gas-phase dissociative electron attachment e⁻ + SeCl(OMe) → Se(OMe) + Cl⁻ by ωB97M-V//ωB97X-D3(BJ) (remark: not checked against measurements) → thermochemical threshold at 0 K -0.95 eV